First-principles data

tetragonal CaBaOSe (space group P4/mmm) (under 4.5 GPa) was studied in HSE06@PBE, where its computed band gap equals 3.10 eV.
orthorhombic MoW₂TaSe₈ (space group Pmm2) ((010) biaxial strain, ε = +2%) was studied in GFN1-xTB (tight binding), where its computed band gap equals 0.00 eV.